Simulation summary

| Compound | Case | Theory | Remark | Result |
|---|---|---|---|---|
| the gas-phase reaction CH3CH2SH + Si(OH)3(Si(OH)3) → SiH(OH)3 + Si(OH)3(SCH2CH3) | second reactant: a molecular model of an oxygen vacancy, which is an Si-Si bond; surface modeled: silica | ωB97M-V//ωB97X-D3(BJ) | not checked against measurements | ΔH$_{rxn}$ at 298 K -83.6 kJ/mol; ΔG of reaction at 100 °C and 1 bar -84.0 kJ/mol; ΔG of reaction at 200 °C and 1 bar -84.2 kJ/mol; ΔG of reaction at 300 °C and 1 bar -84.3 kJ/mol; ΔG of reaction at 400 °C and 1 bar -84.5 kJ/mol |
| gas-phase reaction Al(N(CH3)2)F2 → Al(CH3N)F2 + CH3 | - | PBE0-D3(BJ) | not checked against measurements | enthalpy of reaction at 298 K 364.0 kJ/mol; molar reaction entropy at 298 K, 1 bar 190 J/(mol K) |
| gas-phase reaction HfCl4 + Si(OCH3)(OSiH3)3 → Hf(CH3O)Cl3 + SiCl(OSiH3)3 | second reactant: a molecular model of a methoxy group; surface modeled: silica | r²SCAN-D4//ωB97X-D3(BJ) | not checked against measurements | ΔH$_{rxn}$ at 298 K 14.0 kJ/mol |
| the gas-phase ligand exchange Nb(CH3O)5 + SiH2Cl2 → Nb(CH3O)4Cl + SiH2ClOCH3 | - | r²SCAN-D4//ωB97X-D3(BJ) | not checked against measurements | ΔH$_{rxn}$ at 298 K -50.2 kJ/mol |
| the gas-phase reaction SiH2Cl2 → SiHCl2 + H | - | rev-vdW-DF2//PBE0-D3(BJ) | not checked against measurements | enthalpy of reaction at 298 K 368.0 kJ/mol |
| gas-phase conversion of IrF$_{6}$ to IrF$_{5}$I via protonolysis by HI with release of HF | - | PBE0-D3(BJ)//ωB97X-D3(BJ) | the same calculation in ωB97M-V missed its lab check on transition metals' reaction enthalpies; strong spin-orbit coupling is left out | ΔH$_{rxn}$ at 298 K -74.8 kJ/mol |
| gas-phase reaction SiH3(iBu) → SiH4 + Me2C=CH2 | - | r²SCAN-D4//PBE0-D3(BJ) | not checked against measurements | enthalpy of reaction at 298 K 102.1 kJ/mol |
| the gas-phase reaction Pd(acac)2 + NH3 → Pd(NH2)(acac) + Hacac | acac: acetylacetonato | CCSD(T)//PBE0-D3(BJ) | not checked against measurements | enthalpy of reaction at 298 K 171.4 kJ/mol |